Simulation summary

crystal & space group & functional & lowest optical phonon at the zone centre (negative if imaginary) [cm⁻¹] \\
\hline
CGe$_{5}$Sn$_{2}$ & R3m & DFT-PBEsol & 22.56 \\